Computed values

* monoclinic ZnCr2O7 (space group P21, no. 4): HSE06 optical permittivity ε_opt 3.11, refractive index 1.76, birefringence 0.173, below-bandgap Fresnel reflectance 0.076, electronic contribution to the polarizability 15.8 Å³ per formula unit
* orthorhombic FeSbO4 (space group Cmmm, no. 65): HSE06 optical permittivity ε_opt 4.66, refractive index 2.16, birefringence 0.191, below-bandgap Fresnel reflectance 0.134, electronic contribution to the polarizability 8.75 Å³ per formula unit
* trigonal MgZnTe2 (space group P3m1, no. 156): HSE06 optical permittivity ε_opt 6.08, refractive index 2.47, birefringence 0.018, below-bandgap Fresnel reflectance 0.179, electronic contribution to the polarizability 18.5 Å³ per formula unit
* Sr2CaMgSe4 (space group P2/m): r2SCAN and r2SCAN+rVV10 optical permittivity ε_opt 5.15, ionic dielectric constant 8.09, refractive index 2.27, birefringence 0.009, below-bandgap Fresnel reflectance 0.151, electronic contribution to the polarizability 29.5 Å³ per formula unit